DFT results

Crystal, Symmetry, Case, Theory, Magnetic moment [μ_B/atom], experimental value
Cs2KCrF6, Fm-3m, -, PBEsol+U, 0.30, -
Co, Fm-3m, "(111) surface, 16.0 Å film", DFT-PBE, 1.66, -
fcc nickel, -, -, revPBE, 0.63, saturation moment per atom = 0.6 μB (bulk value)
NiCaPI, "R3m, rhombohedral", "two-dimensional crystal, 2 layers", DFT (LDA), 0.00, -
Li2VO3, Cc, -, DFT-PBE, 0.17, -
L12 FeNi3, "Pm-3m, cubic", "(111)-oriented surface, 10.2 Å film", WC, 1.22, -
FeMnGe4, -, "(100)-oriented slab, about 9 Å thick, with Pb for the outermost Ge", DFT-PBE, 0.62, -
Al2Ce2GeSi, "Imm2, orthorhombic", "(010)-oriented surface, 4.2 Å film", DFT-PBE, 0.36, -
CdMnZnTe3, Imm2, "(010) surface, 6.6 Å film", PW91+U, 0.83, -
L10 FePt, P4/mmm, "(110) surface, 3.8 Å film", DFT (LDA), 1.75, -
quaternary Heusler AlCoFeV, "F-43m, cubic", -, DFT-PBEsol, 0.23, -
bcc iron, "Im-3m, cubic", "(111)-oriented surface, 4.0 Å film", PBE+rVV10L, 2.64, -
RuTiTaHfO8, "P-1, triclinic", -, DFT (r2SCAN), 0.08, -
SRO, "I4/mcm, tetragonal", -, DFT (r2SCAN), 0.40, SrRuO3 (orthorhombic): saturation moment per atom = 0.28 μB (low temperature)
PdCo, "R-3m, rhombohedral", "(11-20)-oriented surface, 9.4 Å film", optB86b-vdW, 1.09, -
Co2Ir, "C2/c, monoclinic", "(001)-oriented surface, 8.3 Å film", DFT-PBE, 1.28, -